* amorphous SiO2 with 4.1 OH/nm², band of the O-H stretch of OH bonded to Si (one mode per cell) at the reacting site after the step O-H* + O-Ru(EtCp)* → (O)2Ru* + EtCpH (earlier: Ru(EtCp)(dmpd) binds at O-H and loses dmpd as Hdmpd; dmpd = 2,4-dimethylpentadienyl), cell area 1.5 nm²: rev-vdW-DF2 (remark: one small patch, and a learned potential made the glass; the product may have lower forms) mean length of the stretching bonds 0.972 Å
* NH2/NH-terminated β-Si3N4(0001) (6.0 NH2 nm⁻², 6.0 NH nm⁻²), band of the Si-N stretch of NH bonded to Hf and Si (one mode per cell) at the reacting site after the step N-Hf(NH2)(NMe2)2* + NH3 → N-Hf(NH2)2(NMe2)* + HNMe2 (earlier: Hf(NMe2)4 binds at N-H and loses NMe2 as HNMe2, then NH3 replaces the grafted group's NMe2 with NH2, releasing HNMe2), cell area 1.5 nm²: r2SCAN+rVV10 (remark: the product may have lower forms) mean length of the stretching bonds 1.692 Å, Cartesian force constant between the bond's two atoms (along the bond) 22.7 eV/Å², share of the named motion in the band 40 %
* Ru(0001) surface with a (2×2) overlayer of O in hcp hollows at 0.25 ML coverage, band of the Pt-C stretch of CH bonded to two C and Pt (mixed with the skeletal bend at CH bonded to two C and Pt; one mode per cell) at the reacting site after the step Pt(MeCp)Me3 → C9H15Pt* + H* (Pt(MeCp)Me3 dissociates at a C-H bond of the ring's methyl), cell area 1.0 nm²: rev-vdW-DF2 (remark: the product may have lower forms) mean length of the stretching bonds 2.337 Å